Sn2Se3 (R-3m), on the lattice of Sn2Te3 by rVV10 (remark: without LO-TO splitting) -> highest Γ-point phonon frequency 154 cm^-1
β1-Cu3Al (Fm-3m), -1% biaxial strain parallel to (111) by PET-OMat-S (machine-learned potential) (remark: without LO-TO splitting) -> highest Γ-point phonon frequency 300 cm^-1
TiSnTe4 (P3m1), -1.5% biaxial strain in the (0001) plane by rVV10 (remark: without LO-TO splitting) -> highest Γ-point phonon frequency 225 cm^-1
tetragonal KLi2BiS4 (I-42m) by DFT-PBEsol (remark: without LO-TO splitting) -> highest Γ-point phonon frequency 333 cm^-1
cubic Cu7P (Fm-3m) by PET-MAD-S 1.6 (machine-learned potential) (remark: without LO-TO splitting) -> highest Γ-point phonon frequency 262 cm^-1
tetragonal Co2IrSi3 (P4/mmm) by DFT-PBEsol (remark: without LO-TO splitting) -> highest Γ-point phonon frequency 425 cm^-1
tetragonal FeCuP (P4/nmm) by DFT-r2SCAN (remark: without LO-TO splitting) -> highest Γ-point phonon frequency 425 cm^-1
rhombohedral SrAg2PbCl6 (R-3), +1.5% axial strain along [1-100] at fixed cross-section by DFT-PBEsol (remark: without LO-TO splitting) -> highest Γ-point phonon frequency 223 cm^-1